{"compound": "Ti₂ReGa₅", "space_group": "P4/mmm", "method": "r2SCAN meta-GGA", "mass per unit volume [g/cm^3]": 8.65, "E_hull (compound itself excluded from the hull) [meV/atom]": 71, "crystal binding energy relative to isolated atoms [eV/atom]": 4.18, "DOS at the Fermi level [per eV per atom]": 0.43}
{"compound": "MgNiCu", "space_group": "Imma", "method": "r2SCAN meta-GGA", "net magnetic moment μ [μ_B/atom]": 0.00}
{"compound": "Cu3Ga2W2O12", "space_group": "Pn-3", "method": "r2SCAN+U", "largest atomic magnetic moment [μB]": 0.69, "net magnetization [T]": 0.00, "energy by which FM order is favored over the best competing order [meV per magnetic atom]": -1}
{"compound": "rooseveltite (bismuth arsenate)", "method": "r2SCAN+rVV10", "net magnetic moment μ [μ_B/atom]": 0.00}
{"compound": "HoGaO3", "space_group": "Pnma", "method": "r2SCAN meta-GGA", "E_f [eV/atom]": -3.04}
{"compound": "CaNi₃O₆", "space_group": "R3̄", "method": "r2SCAN+U", "mean atomic volume [A^3/atom]": 11.7}
{"compound": "LiSr₅GdMg₅O₁₂", "space_group": "P1̄", "method": "r2SCAN meta-GGA", "largest atomic magnetic moment [μB]": 6.87, "net magnetization [T]": 0.00, "energy by which FM order is favored over the best competing order [meV per magnetic atom]": -1}
{"compound": "BiCmV₆O₁₈", "space_group": "P1", "method": "r2SCAN meta-GGA", "bulk modulus K [GPa]": 34}
{"compound": "ordered CuIn₀.₅Al₀.₅S₂", "space_group": "I4̄", "method": "DD-r2SCANH with spin-orbit coupling", "computed band gap Eg [eV]": 2.27}
{"compound": "AgCuAl2S4", "space_group": "I-4", "system": "(100) surface, slab: large", "method": "the study of adsorption in HSE06 (starting from r2SCAN's structures)", "ΔE_ads(CO) at the HSE06 level [eV]": -0.52}
{"compound": "Na₂BeSiSe₄", "space_group": "Pc", "method": "r2SCAN meta-GGA", "single-particle level of the hole polaron measured from the VBM [eV]": 1.01, "hole self-trapping energy [eV]": 0.21}
{"compound": "Cu4NiPt4IrTe11I4", "space_group": "C2/m", "method": "r2SCAN+rVV10", "mass per unit volume [g/cm^3]": 8.70, "E_hull (compound itself excluded from the hull) [meV/atom]": 100, "crystal binding energy relative to isolated atoms [eV/atom]": 3.71, "DOS at the Fermi level [per eV per atom]": 0.19}
{"compound": "Ag23PbCdO4(PO4)7", "space_group": "P1", "system": "(-111) surface", "method": "r2SCAN meta-GGA", "remark": "may be polar", "E_surf [J m-2]": 0.49}
{"compound": "beta-GaAlO₃", "method": "the study of doping limits (r2SCAN, against HSE06's band edges)", "n-type doping limit below the conduction band minimum [eV]": 0.25, "p-type doping limit relative to the valence band maximum [eV]": 0.62}
{"compound": "Ra₂B₂O₅", "space_group": "P2₁/c", "method": "r2SCAN meta-GGA", "bulk modulus K [GPa]": 58}
{"compound": "hexagonal niobium disilicide", "system": "isolated U solute atom", "method": "r2SCAN meta-GGA", "Nb-site substitutional solution enthalpy of U [eV]": 1.45, "Nb-site substitutional solution enthalpy of U at solute saturation [eV]": 2.73, "relaxation volume of U on the Nb site [Å3]": 14.3, "Eb(U_Nb–vacancy) [eV]": 0.92}